Q: What does HSE06 on r2SCAN geometries give for an O atom (bonded to 2 In and 1 Zn; 2.55 Å from the defect) at interstitial H (charge -1; as H on metal; nearest metals Ga at 1.6 Å, In at 2.6 Å, Zn at 2.7 Å, In at 3.4 Å and Ga at 3.6 Å) in amorphous InGaZnO4 of low density (4.75 g/cm³) (remark: such values missed their lab check; a learned potential made the glass; usually not the lowest form at this charge)?
A: The NQCC C_Q for ¹⁷O is 6.00 MHz.